r2SCAN+DMFT at 600 K with a fixed double counting run on CaCo3Si2 (Imma) finished: percentage of magnetic-ion-derived states at the poorer edge of the DMFT gap Eg, reported as 0 if Eg is zero or set by a wide band = 0.00 %